{"compound": "bilayer GaS, parallel, AbbA/AbbA stacking", "system": "biaxial strain of -4%, stacking sequence read from the bottom up, capital letters denote anions", "method": "DFT (LDA)", "remark": "not checked against measurements", "E − E(AbbA BccB) [meV per unit cell]": 41.93, "interlayer spacing d (between the facing atomic planes) [angstrom]": 3.695}
{"compound": "bilayer of GaSe-type In2SSe (S-In-In-Se from the bottom) on GaSe-type In2SSe (Se-In-In-S from the bottom) midway between AbbA BccB and AbbA CaaC stacking", "system": "anion positions in capital letters, lowest atomic plane first", "method": "DFT (LDA)", "remark": "not checked against measurements", "E − E(AbbA BccB) [meV per unit cell]": 24.66, "interlayer spacing d (between the facing atomic planes) [angstrom]": 2.922}
{"compound": "bilayer of GaSe-type Ga2SSe (S-Ga-Ga-Se from the bottom) midway between AbbA BccB and AbbA CaaC stacking", "system": "anion positions in capital letters, lowest atomic plane first", "method": "optB86b-vdW", "remark": "not checked against measurements; sensitive to the choice of valence shells", "E − E(AbbA BccB) [meV per unit cell]": 15.57, "interlayer spacing d (between the facing atomic planes) [angstrom]": 3.285}
{"compound": "bilayer of GaSe-type GaInTe2 (Te-In-Ga-Te from the bottom) on GaSe-type GaInTe2 (Te-Ga-In-Te from the bottom) midway between AbbA BccB and AbbA CaaC stacking", "system": "anion positions in capital letters, lowest atomic plane first", "method": "rev-vdW-DF2", "remark": "not checked against measurements; sensitive to the choice of valence shells", "E − E(AbbA BccB) [meV per unit cell]": 21.32, "interlayer spacing d (between the facing atomic planes) [angstrom]": 3.448}